Calculated properties

hydroxylated β-Ga2O3(010), with 5.8 terminal OH and 5.8 bridging OH per nm², surface Ga atom (bonded to 4 O, and to S of the adsorbate; 1.9 Å below the adsorbate-free surface's top heavy atom) beside the adsorbed product of the step OH* + EtSH → SEt* + H2O, coverage 0.73 per nm²
functional: r²SCAN ΔSCF on r²SCAN+rVV10 geometries
remark: its lab check passed, but had no case like this; the product may have lower forms
gallium 2p3/2 core-electron binding energy shift (ΔCEBE) from the same level in the substrate: 0.02 eV
Ga 2p3/2 CLS in the initial-state approximation, relative to the substrate peak: 0.24 eV
final-state component of the Ga 2p3/2 CLS (referenced to the substrate line): -0.22 eV

a-InGaZnO₄ with OH coverage of 6.9 nm⁻², surface Ga atom (bonded to 3 O, and to F of the adsorbate; 1.4 Å below the adsorbate-free surface's top heavy atom) beside intact adsorbed BF3, coverage 0.86 per nm²
functional: PBEsol ΔSCF on r²SCAN+rVV10 geometries
remark: its lab check passed, but had no case like this; one small patch, and a learned potential made the glass; the surface is metastable, as it has a lower form; partly dissociated, with a bond stretched by over 18%; a bond of the surface opens
gallium 2p3/2 core-electron binding energy shift (ΔCEBE) from the same level in the substrate: 1.02 eV

GaN(0001), with H on three in four of the top Ga atoms, surface Ga atom (bonded to H and 3 N; level with the surface's top heavy atom; one of 9 alike)
functional: PBEsol ΔSCF on r²SCAN+rVV10 geometries
remark: its lab check passed, but had no case like this; the slab has an unscreened polarization field; the slab's own field lowers the top's lines by roughly 0.2 eV against the substrate's
gallium 2p3/2 core-electron binding energy shift (ΔCEBE) from the same level in the substrate: -0.32 eV